Computed values

r²SCAN+rVV10 predicts that an individual carbon adatom on the surface of monolayer 1T-SnS2 (remark: not checked against measurements; the adatom is metastable, as it's lower once it enters or rearranges the surface; may depend on the cell and k-mesh) has an energy of adsorption from the free atom (negative for stable adsorption) of -3.733 eV.

PBE0-D3(BJ)/SMD//B3LYP-D4 with 12 explicit outer waters predicts that the aqueous equilibrium [Ce(H2O)9]⁴⁺ + C10H12N2O8⁴⁻ ⇌ [Ce(C10H12N2O8)(H2O)2] + 7 H2O (ligand, in any protonation state: ethylenediaminetetraacetate) (remark: the same calculation in ωB97M-V/SMD missed its lab check; the method's mean absolute error on like measurements is 3.3 log units) has a decadic logarithm of the complexation constant at 25 °C of 54.0.

DFT-PBEsol predicts that Al0.75Sc0.25N (wurtzite), Mg content 4.17% and Hf content 4.17% of cation sites (unstressed, one Al32Sc12Hf2Mg2N48 SQS, uniform polarity inversion across the flat-layer hexagonal state) (remark: the same calculation in r2SCAN+rVV10 missed its lab check; real films switch at far lower fields) has an intrinsic coercive field from the maximum slope of the switching path, forward of 9.6 MV/cm and an intrinsic coercive field from the maximum slope of the switching path, backward of 8.6 MV/cm.

r²SCAN+rVV10 gives zinc blende Al0.75Sc0.25N with Ca on 4.17% of the cation sites and Hf on 4.17% of the cation sites (stress-free, one quasi-random Al32Sc12Hf2Ca2N48 cell) (remark: not checked against measurements) a lattice parameter a of 4.548 Å.

DFT-r2SCAN gives substitutional Ti on the Hf site in amorphous Hf41Si11N48 (averaged over the different sites) (remark: not checked against measurements; a learned potential made the glass; sites were chosen for an easy hop of the host's atom) a defect-pair binding energy with a neighbouring V_Hf (positive: attractive, negative: repulsive) of -0.30 eV, a barrier to jump into a neighbouring Hf vacancy of 1.18 eV and a difference in vacancy-mediated diffusion activation energy from Hf self-diffusion, taken as barrier difference less vacancy binding energy of -0.32 eV.

RPBE on rescaled r²SCAN geometries gives the Ti-F pair (Ti on Ru's site and F off-centre on a vacant Ru site) in Ru in P63/mmc (96-site supercell, 1.95 Å apart, on lattice sites 2.71 Å apart, sharing 4 host neighbours, F beside 4 Ru) (remark: the same calculation in r2SCAN missed its lab check on indium's pairs in Cu and Ag; may include binding to the vacancy beside F; the interaction reaches far, so further shells and periodic images may matter) a binding energy (positive for attraction) of 0.709 eV.

harmonic transition-state theory on r²SCAN+rVV10//rev-vdW-DF2 gives the reaction SiH3N(CH3)2* → N(CH3)2* + SiH3* on Si-terminated MnP-type RhSi(011) (axes b < a < c) precovered with 3.8 PF3 per nm² (slab cell with a surface area of 1.58 nm²) (remark: the same calculation in rev-vdW-DF2 missed its lab check on clean surfaces' barriers; the layer rearranges into a higher form than its reference, and a lower one may exist; an adsorbed state may be short-lived; it may split as it lands; the barrier may be far too high, as the path may not begin at the reactant's lowest pose; only an estimate, as no saddle converged; may be too fast, as any rise to the separated fragments isn't counted) a log10 kf(200 °C) in s⁻¹ of 9.7, a log10 kf(300 °C) in s⁻¹ of 10.2 and a log10 kf(400 °C) in s⁻¹ of 10.6.

DD-PBE0 on HSE06 geometries predicts that Nb on Hf's site next to interstitial N in monoclinic HfO2 in P21/c (charge +1, spin 1/2, about C1 symmetry) (remark: this charge is never the stable one) has a N↑ − N↓ summed over all Hf atoms of 0.02 electrons, a N↑ − N↓ summed over all N atoms of 0.55 electrons, a N↑ − N↓ summed over all Nb atoms of -0.02 electrons and a N↑ − N↓ summed over all O atoms of 0.46 electrons.

DFT-r2SCAN gives a Ga atom (bonded to 4 O; 3.66 Å from the defect) at interstitial H (charge -1; as a hydroxyl; nearest metals Ga at 2.5 Å, Zn at 2.6 Å, Zn at 2.7 Å, Ga at 2.7 Å and Ga at 3.6 Å) in amorphous Ga-Zn oxide (Ga:Zn = 1:1) (remark: not checked against measurements; a learned potential made the glass; metals trap two of the electrons; includes a lasting rearrangement of the glass; without the cell's charged background, about 0.2 eV higher per unit of positive charge; with the core hole its sign may differ) an initial-state chemical shift of the Ga 1s binding energy from its mean in the defect-free film of 0.38 eV and a Ga 1s binding energy shift in the initial-state approximation, relative to the same atom without the defect of -0.05 eV.

HSEsol gives Ga on In's site in bixbyite In2O3 in Ia-3 (in its lowest form at each charge) (remark: the supercell may bias an open shell's anisotropy; not checked against measurements) a lowest diagonal component of the elastic dipole tensor in its principal axes, for charge state +1 and a Fermi level at the valence band edge (positive if it swells the crystal) of -9.8 eV, a P2 (principal elastic dipole components ordered P1 ≤ P2 ≤ P3, positive = expansive), q = +1, EF = E_VBM of -7.6 eV and a P_max(q = +1, EF = E_VBM), largest eigenvalue of the elastic dipole tensor (positive = expansion) of -4.8 eV.

r²SCAN ΔSCF on r²SCAN+rVV10 geometries predicts that an N atom (in C6H18N3Sn; bonded to 2 C and Sn) of the adsorbed product of the step Sn(NMe2)4 → Sn(NMe2)3* + NMe2* on adsorbate-free Ge(100) with buckled Ge-Ge dimers in a p(2×2) arrangement (areal coverage of 0.78 per square nanometer) (remark: its lab check passed, but had no case like this; the product may have lower forms) has a N 1s core-level binding energy (CLBE, from the surface's pre-adsorption vacuum level, aligned to one measured peak) of 403.38 eV.

DFT-r2SCAN gives an O atom (neighbours Zn at 2.06 Å (which has 4 O), Zn at 2.08 Å (4 O), In at 2.13 Å (4 O), In at 2.17 Å (5 O); 2.64 Å from the defect) at an O vacancy holding one H (charge +1; as H on metal; the missing O was bonded to 1 In and 3 Zn; nearest metals Zn at 1.7 Å, Zn at 2.2 Å, In at 2.2 Å, Zn at 2.5 Å and Zn at 3.2 Å) in amorphous In-Zn oxide (In:Zn = 1:3) (remark: not checked against measurements; a learned potential made the glass; without the cell's charged background, about 0.2 eV higher per unit of positive charge; with the core hole its sign may differ) an initial-state chemical shift of the O 1s binding energy from its mean in the defect-free film of 0.71 eV and an O 1s binding energy shift in the initial-state approximation, relative to the same atom without the defect of 0.54 eV.

r²SCAN+rVV10 gives HfO2 (polar orthorhombic, No. 29) doped with Sc and V on 9.38% and 9.38% of the cation sites respectively (zero external stress, single Hf26Sc3V3O64 SQS cell, concerted ferroelectric switching by O migration across the cation layers via Pbcm) (remark: not checked against measurements) a ΔEsw (switching barrier) of 125.6 meV per formula unit, a total energy change on polarization reversal with the dopant configuration frozen of 0.7 meV per formula unit and a switched charge density along c divided by two (Ps) of 77.0 μC/cm².

DFT-HSE06 gives a cobalt interstitial (Co_i) in theta-aluminum oxide (ground-state configuration along the migration path) (remark: a rival form or path lies close; the supercell may bias an open shell's anisotropy; not checked against measurements) a lowest eigenvalue of the elastic dipole tensor in charge state 0 (positive for lattice expansion) of 6.4 eV, an intermediate eigenvalue of the elastic dipole tensor in charge state 0 (positive for lattice expansion) of 18.1 eV and a largest eigenvalue of the defect force-dipole tensor at charge 0 (positive when the defect expands the lattice) of 20.5 eV.

DFT-r2SCAN predicts that a germanium interstitial (Ge_i) in tetragonal Nb4N3 in I4/mmm has a Ge Bader charge of -0.99 e, an atomic magnetic moment of germanium of 0 μ_B, a trace of the relaxation volume tensor of 14.9 Å3, a nearest Ge–Nb separation of 2.39 Å and a nearest Ge–N separation of 3.10 Å.

LAK on r²SCAN geometries gives an O atom (bonded to 2 In and 1 Ga; 4.00 Å from the defect) at interstitial H (charge +1; as a hydroxyl; nearest metals Ga at 2.2 Å, In at 2.6 Å, In at 2.6 Å, In at 2.7 Å and In at 2.7 Å) in a-InGaO (In:Ga = 3:1) (remark: such values missed their lab check; a learned potential made the glass) a nuclear quadrupole coupling constant C_Q of ¹⁷O of 4.62 MHz.

DFT-r2SCAN predicts that Pd on C's site in NbC in Fm-3m (remark: not checked against measurements) has a dissolution energy of Pd with bulk Pd and diamond as reference states of 3.08 eV.

DFT-r2SCAN predicts that wz-ZnS with a cation-site Ca concentration of 33.3% (zero external stress, random alloy modelled by one Zn32Ca16S48 SQS, no domain walls) (remark: not checked against measurements) has a d33,f piezo coefficient of a clamped thin film (c-axis direction) of 16.36 pm/V.

LDA on r²SCAN+rVV10 geometries predicts that Si in place of Hf at the 180° domain wall on (010) in polar orthorhombic (Pca21) Hf0.5Zr0.5O2 (with the tetragonal pattern kept and the polar layers in register, cations ordered in planes that alternate along c, at -2% biaxial strain across the polar axis, charge 0, defect at (0, 0, 0) of the non-polar parent's cell, one defect per 53 Å² of wall, wall moving with oxygen staying in its cation tetrahedron) (remark: not checked against measurements; the wall slides freely from some places; may be far too low, as this method favours a form midway through the step) has a barrier to the wall stepping through the defect in the more favorable direction of 0.101 eV and a domain-wall step barrier through the defect, harder direction of 0.364 eV.

TASK gives substitutional Hf on the Mo site near the interface of amorphous HfO2 on monolayer MoS2 (3.0 Å inside the 1L-MoS2 from interface 2, site with 6 bonds to S) (remark: one site in one model; a broken-symmetry spin state) a disproportionation energy U_eff for 2 D^q → D^(q+1) + D^(q−1), q = 0 of 0.55 eV and a disproportionation energy U_eff for 2 D^q → D^(q+1) + D^(q−1), q = -1 of 0.49 eV.

RPBE//rev-vdW-DF2 gives the reaction SiCH3* → CH3* + Si* on Si-terminated NbSi2(10-12) precovered with 9.8 C per nm² (1.53 nm² cell) (remark: the surface itself rearranges; the layer rearranges into a lower form than its reference; the layer has a lower arrangement that the search missed; counts from the reactant's rearranged layer; the top may be too high, as its layer is in a higher form than the reactant's; the search may have missed a lower arrangement of the layer; may include a further rebuilding of the surface; the layer is metastable) an activation energy from the adsorbed reactant of 1.76 eV.

PW6B95-D3(BJ)//ωB97X-D3(BJ) predicts that the gas-phase ligand-exchange reaction GeCl3CH3 + Al(CH3)3 → GeCl2(CH3)2 + Al(CH3)2Cl (remark: not checked against measurements) has a ΔHr(T = 298 K) of -101.6 kJ mol⁻¹.

LDA + Kubo-Greenwood on PBEsol geometries gives randomly distributed Zr vacancies in hexagonal Zr4Al3 in P6/mmm (Mott two-current model, 6.2 in every 100 lattice sites, equivalent to 11% of Zr sites, spins initialized ferromagnetically, lattice vibrations neglected, direction-averaged) (remark: spin mixing could raise it; many defects may have changed form on relaxing; relaxed without spin) a residual electrical resistivity of 120 micro-ohm cm and a residual resistivity per unit defect concentration of 19 μΩ cm per % of sites.

r²SCAN-D4/SMD//B3LYP-D4 gives the aqueous cleavage of the Si-Si bond of SiH2(SiH3)-SiH3 (a cluster model of silicon) by OH⁻ (4 further explicit waters, etchant at 1 mol/L, associative path) (remark: this method missed its lab check) a ΔGPC relative to isolated reactants (T = 25 °C) of -64.4 kJ mol⁻¹.